According to AM05, Sn₂TiTaO₆ [P4/mmm, No. 123] has an electronic DOS in a window of about ±0.2 eV centered on the Fermi energy of 0.319 states/eV per atom.

At the vdW-DF-cx level, CuGeO₂ [Cm, No. 8] (remark: doubtful) shows a V/N of 11.4 Å^3/atom.

According to PBE, BC₂P [P222₁, No. 17] has a cell parameter a of 4.056 angstrom, a cell parameter along the b axis of 4.079 angstrom, a cell parameter along the c axis of 4.035 angstrom, a density of 3.273 g/cc, an average nearest-neighbour interatomic distance of 1.711 angstrom and a minimum first-shell coordination distance d_min of C of 1.659 angstrom.

At the PBE level, ordered Ba₀.₅Sr₀.₅TiO₃ [Fm-3m, No. 225] (-1.5% [111] uniaxial strain) shows a hole conductivity effective mass (directional harmonic mean) of 1.123 m_0.

At the PET-OMat-S (machine-learned potential) level, Ge₂Sb₂S₂Te₃ [Cm, No. 8] shows a V/N of 30.4 Å^3/atom.

At the RPBE level, ordered Ba₀.₅Sr₀.₅HfO₃ [P4/mmm, No. 123] (-0.8% (110) biaxial strain) shows a V/N of 14.7 Å^3/atom.

At the PBE+rVV10L level, a sheet of ZrHf3S8 (on the lattice of ZrPb3S8) shows a theoretical VBM–CBM gap of 1.56 eV.

According to LAK, CdSiMoO6 [P312] (remark: doubtful) has a hole conductivity effective mass (directional harmonic mean) of 1.317 m_0.

At the PBEsol level, a two-dimensional structure of VSnS₄ shows a vacuum work function of 5.94 eV.

At the revPBE+D3(BJ) level, ordered In₀.₅Ga₀.₅AlO₃ [R3, No. 146] (remark: without LO-TO splitting) shows a highest-frequency Γ mode without LO–TO splitting of 697 cm-1.

At the PBEsol level, Ba₂ZrTaO₆ [P4/mmm, No. 123] (+1% [100] uniaxial strain) shows an electronic DOS in a window of about ±0.2 eV centered on the Fermi energy of 0.184 states/eV per atom, an elastic strain energy of 1.421 meV atom⁻¹ and a σ_uniaxial (tensile > 0) of 3.010 GPa.

At the PBE+D3(BJ) level, ordered Ga₀.₆₂₅Al₀.₃₇₅Se₀.₇₅S₀.₂₅ [P3m1, No. 156] (+1% (0001) biaxial strain) shows a cell parameter a of 3.755 angstrom, a cell parameter along the c axis of 31.67 angstrom, a density of 4.154 g/cc, an average nearest-neighbour interatomic distance of 2.446 angstrom, a minimum first-shell coordination distance d_min of Al of 2.456 angstrom and a maximum first-shell bond length around aluminum of 2.561 angstrom.

According to PET-MAD-S 1.6 (machine-learned potential), Ag₃AuCu₂Sn₂ [Pm, No. 6] has a polycrystalline shear modulus in the Voigt-Reuss-Hill approximation of 19.68 GPa and a Hill Young's modulus E_H of 55.12 GPa.

According to PBE, HfNbTi₂O₈ [Pm, No. 6] (sheared by +3.6% between the [100] and [010] axes) has a maximum local spin moment of 0.284 Bohr magnetons, an elastic strain energy of 4.585 meV atom⁻¹ and a shear stress component of 3.464 GPa.

According to PBE, ordered HfSSe₀.₅Te₀.₅ [P3m1, No. 156] (remark: doubtful: it includes the strain energy of another functional's geometry) has an enthalpy of formation of -1.39 eV per atom.

At the PBEsol level, titanium orthosilicate [Cmmm, No. 65] shows a compression modulus of 257 GPa.

At the PBE level, Mn₃Cr₃O₈ [R-3m, No. 166] (remark: not the ground state) shows an enthalpy of formation of -1.74 eV per atom.

At the r2SCAN level, RuCo₃Si₈ [R-3m, No. 166] (under 4 GPa) shows an electronic DOS in a window of about ±0.4 eV centered on the Fermi energy of 0.312 states/eV per atom.

According to r2SCAN, ferroelectric LiNbO3 [R3c] (+2.4% biaxial strain in the (11-20) plane) has a theoretical VBM–CBM gap of 3.82 eV. Measurements on unstrained LiNbO3 (trigonal, R3c) find a band gap of 4.2 eV (single crystal).

According to PBEsol, a sheet of HfPtZr2Te8 has an electronic DOS in a window of about ±0.2 eV centered on the Fermi energy of 0.341 states/eV per atom.

At the PBEsol level, ordered InP₀.₅Sb₀.₅ [P3m1, No. 156] shows a frequency of the lowest Γ-point optical mode (negative values denote imaginary frequencies) of 32.43 cm-1.

At the MS2 level, lithium aluminum hexahydride [R-3, No. 148] (+2% [0001] uniaxial strain) shows a hole conductivity effective mass (directional harmonic mean) of 1.073 m_0.

At the r2SCAN level, yttrium niobate [P-4m2, No. 115] (remark: doubtful: it includes the strain energy of another functional's geometry) shows an enthalpy of formation of -3.19 eV per atom.

At the PET-OMat-S (machine-learned potential) level, ordered AlP₀.₇₅As₀.₂₅ [Cm, No. 8] shows a V/N of 21.5 Å^3/atom.